Computed values

Formula; Symmetry; Case; Method; Volume [Å³ per atom]
MgHfNbC; P2/m; -; OFR2; 16.7
Ba2PrRuO6; I4/mmm; -; GGA-PBEsol; 14.5
Al6Rh2IrCo2Ru; Pmm2; Pmm2-ordered, unlike-pair fraction 33%; GGA-PBEsol; 12.6
Ni5CaSe6; C2/m; -; GGA-PBEsol; 16.7
Ni6CrW; Pmm2; uniaxial strain ∥ [010]: +1%; GGA-PBEsol; 11.1
wurtzite SiGe; P63mc; -; GGA-PBEsol; 21.4
HfCs2O3; P2_1/c; -; r²SCAN+D3(BJ); 25.3
CuMoNbTi; Pmmm; biaxial ε∥ = +0.5%, (001) plane; GGA-PBEsol; 15.2